crystal	space group	system	functional	remark	result
Hf2TiTe6	P-3m1	neutral titanium vacancy defect (Vac_{Ti}), 36-site supercell, all Δμ = 0 relative to the elemental phases	HSE06+D3(BJ)	doubtful: it includes the strain energy of another functional's geometry	formation enthalpy 4.17 eV
FeCoPt	I4mm	(100) face, 4.0 Å thin film	HSE06	-	net magnetization 1.95 μ_B/atom